Computed values

crystal, space group, case, functional, remark, result
SrTiO3 (amorphous), -, "reaction Ti-O + NH3 → Ti-NH2 + H-O of one molecule with one Ti-O bond, at one 1.98 Å bond picked for a low transition state and for a low product, with the attacked Ti bonded to 5 O, and the leaving O to 3 Ti and 1 Sr at angles of 96°, 107° and 156° to the bond", rev-vdW-DF2 on r2SCAN+rVV10 geometries, "barely checked against measurements; a learned potential made the glass; other bonds change too; probably about 0.2 eV too low, to judge by coupled cluster on molecules; the search is unsure in glasses with a metal; the attacked bond doesn't fully break", saddle-point energy (isolated molecule + pristine glass taken as zero) 0.31 eV; reaction barrier measured from the molecule's most stable state beside the bond 0.18 eV
the reaction N2H4* → NH2NH* + H* on Mo(110) precovered with 2.9 (CH3)3CN per nm², -, 1.75 nm² cell, harmonic transition-state theory on r2SCAN+rVV10//rev-vdW-DF2, the same calculation in rev-vdW-DF2 missed its lab check on clean surfaces' barriers; any barrier to entering the layer is left out, "log10 of the reactive sticking probability at 300 °C, assuming no blocking by the layer 0.0"
CCCC(CF3)O* → CCCC(CF2)O* + F* step on a θ-CuAl2(101) slab with mixed Al/Cu termination, -, -, optB88-vdW//rev-vdW-DF2, not checked against measurements; the surface itself rearranges, "reaction energy E_rxn, non-interacting separate adsorbates -1.15 eV"
hexagonal lanthanum oxide, P-3m1, "Ge_La–O_i pair, ground-state structure at each charge state q", DD-r2SCAN, the pair may not be bound; not checked against measurements, (2+/1+) defect level above the top of the valence band 1.21 eV; pressure coefficient of the energy separation from the VBM up to the (+2/+1) level -64 meV/GPa; ∂(E_CBM − ε(+2/+1))/∂P 67 meV/GPa
monoclinic ZrO2, P21/c, "Os on Zr's site, charge +2, spin 1, about C1 symmetry, nucleus: O with 1 Os at 1.93 Å and 2 Zr at 2.19 to 2.21 Å, 1.93 Å from the atom with the most spin", DFT-HSE06, -, ¹⁷O isotropic hyperfine coupling constant -6.56 MHz; ¹⁷O anisotropic HFCC A_aniso (A∥ = A_iso + 2A_aniso) -10.6 MHz; ¹⁷O quadrupolar coupling constant CQ -6.15 MHz; electric field gradient asymmetry parameter 0.25; spin-up minus spin-down electron count in the atom's Voronoi cell 0.179 electrons; s-projected spin magnetization within the atom's PAW sphere 0.003 electrons
isolated Sc atom on substrate-free single-layer h-BN with a 21.8° misorientation tilt boundary of pentagons and heptagons having homonuclear N-N bonds, -, "adsorption minimum, atom coming from beneath the sheet", r2SCAN+rVV10, this method missed its lab check, h above the central plane of the sheet -2.01 Å
surface dissociation step AlH(CH3)2F* + * → AlH(CH3)2* + F* on Al/Ru-terminated RuAl(110), -, -, harmonic transition-state theory on rev-vdW-DF2, "this method missed its lab check on barriers; the barrier may be too low, as DFT didn't follow the whole path", "log10 of the rate constant of the forward reaction in s⁻¹ at 200 °C 4.9; log10 of the rate constant of the forward reaction in s⁻¹ at 300 °C 6.4; log10 of the rate constant of the forward reaction in s⁻¹ at 400 °C 7.4; 300 °C reverse rate constant per site at unit coverages, log10(k/s⁻¹) 5.5"
"GaN(0001), with three F for every four top Ga atoms", -, "ligand transfer F* + TiCl4 → Cl* + TiFCl3, which hands Cl to a top Ga atom (originally bonded to 3 N and 3 F), 1.40 nm² cell", RPBE//r2SCAN+rVV10, not checked against measurements; other bonds change too; the polar slab has an unscreened field, "energy of adsorption before the reaction step (negative if bound) -0.53 eV; reaction energy at infinite separation of both reactants and products -0.41 eV; reaction energy before product desorption, relative to the separated reactants -0.51 eV; desorption energy of the product molecule 0.10 eV"
hexagonal hafnium (Hf), P6_3/mmc, "vacancy-assisted Ag migration, replacing hafnium, with a hafnium-site vacancy as its partner", optB86b-vdW on r2SCAN geometries, not checked against measurements, "Em in the (001) plane 0.86 eV; upper limit on the migration energy for diffusion in all three dimensions 0.93 eV; highest transition-state energy among the impurity hops, referenced to the ground-state impurity–vacancy complex 0.76 eV; impurity–vacancy binding energy (positive if attractive) 0.07 eV"
bixbyite indium oxide, Ia-3, "Cd_In center, 1 × 10²⁰ cm⁻³ defects in the -1 charge state on C2 indium sites, excluding phonon scattering by free carriers", r2SCAN + T-matrix and Boltzmann transport, this method missed its lab check on dopants that give free carriers; the defect's scattering is probably a little low, "κL (300 K, defect IFC perturbation only) 12.9 W/(m·K)"
amorphous indium gallium oxide with an atomic In:Ga ratio of 1:5, -, "O atom (neighbours Ga at 1.81 Å (which has 4 O), Ga at 1.82 Å (4 O), In at 2.13 Å (6 O)), melt-quench model no. 4, without defects", HSE06 ΔSCF on r2SCAN geometries, not checked against measurements; a learned potential made the glass, "O 1s chemical shift in binding energy, referenced to the average of all O sites in the defect-free film -0.11 eV"
gas-phase ion-pair formation e⁻ + Cr(CO)4(NMe3) → Cr(CO)4⁻ + NMe3⁺ + e⁻, -, -, B2GP-PLYP-D3(BJ)//ωB97X-D3(BJ), not checked against measurements; spin-contaminated, thermochemical reaction threshold ΔE(0 K) 7.82 eV
the gas-phase dissociation Cr(CO)5(NCMe) → Cr(CO)5 + MeCN, -, NCMe: acetonitrile, ωB97M-V//ωB97X-D3(BJ), not checked against measurements, ΔE_diss(0 K) 1.21 eV
HF2⁻-induced splitting of the Zr–O bond in a water-solvated zirconium silicate cluster (ZrF3-OSi(OH)3), -, "3 added explicit waters, c(etchant) = 1 mol/L, via initial addition of the new group to the metal", ωB97M-V/C-PCM//B3LYP-D4, "this method missed its lab check; in ωB97M-V/SMD it lies below a neighboring minimum, so is no barrier from that side; includes the metal's uptake of water; the metal may hold too few waters; forms with a further bridge, which can be much lower, were left out", "G(TS3, H transfer) − G(isolated reactants) at 25 °C -163.9 kJ/mol"
cleavage of the Si–N bond of the silicon nitride cluster model Si(NH2)2(OH)-NHSiH3 by HF in aqueous solution, -, "1 M etchant, no further explicit water, associative pathway, an alternative to the lowest one found", LC-ωPBE-D3(BJ)/SMD//B3LYP-D4, this method missed its lab check; ωB97M-V's Si-N barriers are far below those from measured etch rates, ΔG‡ at 25 °C (maximum rise in G from the reactants or any prior minimum) 117.8 kJ/mol
gas-phase reaction AlH2(Me-amd) → AlH2(CH3NC(CH3)NCH2) + H, -, "Me-amd: N,N'-dimethylacetamidinate", a collision-limit estimate on ωB97M-V//PBE0-D3(BJ) with Lindemann falloff, not checked against measurements, "log10 of the upper-bound rate coefficient in s⁻¹ (300 °C, 100 Pa N2 buffer gas) -16.6"
amorphous gallium zinc oxide with an atomic Ga:Zn ratio of 2:1, -, "Ga atom (bonded to 4 O; 3.16 Å from the defect) at interstitial H (charge -1; as a hydroxyl; nearest metals Zn at 2.3 Å, Ga at 2.4 Å, Zn at 2.9 Å, Ga at 2.9 Å and Ga at 3.1 Å)", DFT-r2SCAN, "not checked against measurements; a learned potential made the glass; metals trap two of the electrons; includes a lasting rearrangement of the glass; without the cell's charged background, about 0.2 eV higher per unit of positive charge; with the core hole its sign may differ", initial-state ΔBE(Ga 1s) vs. the Ga mean in the defect-free film 0.34 eV; initial-state Ga 1s core-level binding energy shift relative to the same atom in the defect-free structure -0.15 eV
reaction Rh(EtCp)(chd)* → Rh(cyclo[C(CHCH3)CHCHCHCH])(chd)* + H* on Rh(211) precovered with 7.9 NH per nm², -, "1.78 nm² cell, chd: 1,3-cyclohexadiene", harmonic transition-state theory on rev-vdW-DF2, "this method missed its lab check on clean surfaces' barriers; may be too fast, as any rise to the separated fragments isn't counted", "log10 of the rate constant of the forward reaction in s⁻¹ at 200 °C -2.5; log10 of the rate constant of the forward reaction in s⁻¹ at 300 °C 0.1; log10 of the rate constant of the forward reaction in s⁻¹ at 400 °C 1.9; log10 of the reactive sticking probability at 300 °C, assuming no blocking by the layer -9.0"
ordered Hf0.5Zr0.5O2, Pc, "Al_Zr–Y_Hf pair, polar orthorhombic phase, Hf and Zr in alternate (001) planes, charge 0, atom: Al with 6 O at 1.84 to 2.08 Å, part of the defect", r2SCAN ΔSCF, "such values missed their lab check, which had only other elements", Al 2p BE shift referenced to the aluminum-on-hafnium defect with charge -1 0.16 eV; Al 2p initial-state CLS vs. Al_Hf (q = -1) 0.07 eV; final-state contribution to the Al 2p core-level shift relative to Al on the Hf site in charge state -1 0.09 eV
monoclinic hafnium oxide, P2_1/c, "Si_Hf–V_O pair, O site, CN = 3 (Hf), d_avg = 2.08 Å, M = 0 μB (q = 0), 1 μB (q = -1)", DFT-r2SCAN, one vibration describes it poorly; such values missed their lab check, "Huang–Rhys factor for lattice relaxation after the charge-state change -1 → 0, evaluated in charge state 0 20; effective phonon energy at charge 0, 0/-1 configuration coordinate 47 meV; effective phonon energy at charge -1, 0/-1 configuration coordinate 25 meV"
an N vacancy near the interface of Si2N2O on Si(001), -, "0.2 Å into the Si from interface 1, at a site bonded to 3 Si", DFT-r2SCAN, one site in one model; shallow levels aren't counted; the defect moves or rebonds away from this site, equilibrium charge state at EF = E_VBM of Si 1 e; defect charge state with the Fermi level at the Si conduction band edge -1 e
diffusion of the pair of substitutional W and a vacancy on Si sites in bulk fluorite NiSi2, -, -, DFT-r2SCAN, not checked against measurements, migration energy barrier 2.48 eV
the third transition state in the aqueous cleavage of the Si-O bond of SiF3-OSiF3 (a cluster model of SiO2) by HF2⁻, -, "3 further explicit waters, etchant at 1 mol/L, associative path; at this point: Si-O breaks and H transfer", B3LYP-D4/C-PCM, -, r(Si–O_leaving) 3.039 Å; imaginary-mode frequency νi (magnitude) 53 cm⁻¹
NH2NH adsorbed on Pt(111), -, -, optB88-vdW//rev-vdW-DF2, the same calculation in rev-vdW-DF2 missed its lab check, "formation energy (reference species: NH3(g), H2(g)) 0.85 eV"